Formula & Case & Functional & Remark & Energy of molecular adsorption, with negative values meaning bound [eV] \\
\hline
clean TiN(100) & (ethylcyclopentadienyl)(pyrrolyl)ruthenium adsorbed on a full inhibitor layer of butanethiol (bound by BuSH → C4H9S* + ½ H2; 5.6 per nm²), simulation cell cross-section 1.78 nm² & optB88-vdW//r2SCAN+rVV10 & not checked against measurements; its electronic state is in doubt; the reference layer relaxed to a lower form & -0.60 \\
Cu (111), bare & HfCl4 adsorbed on a full inhibitor layer of 1,3-diisopropylimidazol-2-ylidene (bound by IiPr → IiPr*; 1.3 per nm²), less one molecule per cell,, simulation cell cross-section 1.48 nm² & rev-vdW-DF2//r2SCAN+rVV10 & not checked against measurements & -1.11 \\
amorphous HfO2 with 6.7 OH/nm² & methoxo(methyl)bis(methylcyclopentadienyl)hafnium adsorbed on a full inhibitor layer of ethanol (bound by EtOH + OH* → C2H5O* + H2O; 5.9 per nm²), simulation cell cross-section 1.19 nm² & HSE06-D3(BJ)//r2SCAN+rVV10 & not checked against measurements; one patch of a glass that a learned potential made & -0.91 \\
bare W(110) & MoF6 adsorbed on a full inhibitor layer of ethanol (bound by EtOH → C2H5O* + ½ H2; 6.7 per nm²), less one molecule per cell,, 1.48 nm² cell & rev-vdW-DF2//r2SCAN+rVV10 & not checked against measurements; the adsorbed precursor is ionized, so this holds only at about one per cell; the reference layer relaxed to a lower form & -1.59 \\
amorphous SiO2 with 4.1 OH per nm² & MoCl5 adsorbed on a full inhibitor layer of (dimethylamino)dimethyl(octyl)silane (bound by SiMe2(nOct)(NMe2) + H* → SiC10H23* + C2H7N; 2.8 per nm²), 1.45 nm² cell & rev-vdW-DF2//r2SCAN+rVV10 & not checked against measurements; one patch of a glass that a learned potential made; the slab has a lower form & -0.80 \\
Ru (0001), bare & H2O adsorbed on a full inhibitor layer of (diethylamino)trimethylsilane (bound by SiMe3(NEt2) → SiC7H18N* + ½ H2; 1.9 per nm²), simulation cell cross-section 1.57 nm² & optB88-vdW//r2SCAN+rVV10 & r2SCAN+rVV10 missed its lab check on layers' densities and losses; includes a rearrangement of the surface & -0.16 \\